K2NaInSb2 in Cmce, (110) surface, ending in K over Sb and In / r2SCAN+rVV10 / surface energy per unit area: 0.49 J/m^2
Ni2Pt in C2/m, (11-2) surface, ending in Ni2Pt over Ni2Pt / r²SCAN / surface energy per unit area: 1.81 J/m^2
CaFe₂P₂ (calcium iron phosphide) in #139, (103) surface, top layer Fe, then P / r²SCAN / surface energy per unit area: 0.90 J/m^2
FeVMoO7 in P-1, (010) surface, ending in O over FeO4 / r2SCAN+U / surface energy per unit area: 0.22 J/m^2